Calculated properties

Hf2TcIr (space group Amm2) was studied in r2SCAN meta-GGA, where its total magnetic moment per atom equals 0.0 Bohr magnetons per atom.
Cu$_2$P$_4$Sr (space group I4/mmm, no. 139) was studied in DFT (PBE), where its total magnetic moment per atom equals 0.0 Bohr magnetons per atom.
Within r2SCAN+rVV10, RbTlSrCr2O8 (space group R3m) is found to have a total magnetic moment per atom of 0.0 Bohr magnetons per atom.
Within r2SCAN+rVV10, chalcopyrite AgInS2 (space group I-42d) is found to have a total magnetic moment per atom of 0.0 Bohr magnetons per atom.
Within r2SCAN meta-GGA, neodymium orthotantalate (space group P2$_1$/c, no. 14) (remark: 4f moments left out) is found to have a total magnetic moment per atom of 0.0 Bohr magnetons per atom.
GeLiMg (space group Pmmn, no. 59) was studied in DFT (PBEsol), where its total magnetic moment per atom equals 0.0 Bohr magnetons per atom.
Br$_4$HgI$_2$Tl$_4$ (space group P4/mnc, no. 128) was studied in r2SCAN+rVV10, where its total magnetic moment per atom equals 0.0 Bohr magnetons per atom.
GeHKSi (space group C2/m, no. 12) was studied in r2SCAN meta-GGA, where its total magnetic moment per atom equals 0.0 Bohr magnetons per atom.